Calculated properties

Calculations on Rh3RuLa2Sb4 (space group P-4m2, no. 115) with r2SCAN yield a DOS(E_F) (with SOC) of 0.59 per eV per atom.
With r2SCAN+U, we obtain for IrNiMg2O6 (space group P21/c, no. 14) a DOS(E_F) (with SOC) of 0.02 per eV per atom.
With r2SCAN, we obtain for Sn6Fe6Lu (space group P6/mmm, no. 191) a DOS(E_F) (with SOC) of 0.42 per eV per atom.
Calculations on UMnTlS3 (space group Cmcm, no. 63) with r2SCAN yield a DOS(E_F) (with SOC) of 0.20 per eV per atom.
With r2SCAN, we obtain for BiCu4Sr (space group F-43m, no. 216) a DOS(E_F) (with SOC) of 0.30 per eV per atom.
With r2SCAN, we obtain for half-Heusler BiPdHo a DOS(E_F) (with SOC) of 0.015 per eV per atom.
Calculations on Ti3Co2Au3 (space group P-62m) with r2SCAN yield a DOS(E_F) (with SOC) of 0.58 per eV per atom.
With r2SCAN, we obtain for CoHfSc2 (space group Cmcm, no. 63) a DOS(E_F) (with SOC) of 0.68 per eV per atom and a SOC-corrected cohesive energy of 4.79 eV atom⁻¹.
Calculations on Ti12PtSn3 (space group Pmmm) with r2SCAN yield a DOS(E_F) (with SOC) of 0.76 per eV per atom.
Calculations on Ta2TiC2 (space group C2/c, no. 15) with r2SCAN yield a DOS(E_F) (with SOC) of 0.52 per eV per atom and a SOC-corrected cohesive energy of 7.72 eV atom⁻¹.
With r2SCAN, we obtain for InNb2Ta2 (space group C2/m, no. 12) a DOS(E_F) (with SOC) of 0.91 per eV per atom.
With r2SCAN, we obtain for Ga4NiYb (space group Cmcm, no. 63) a DOS(E_F) (with SOC) of 0.50 per eV per atom.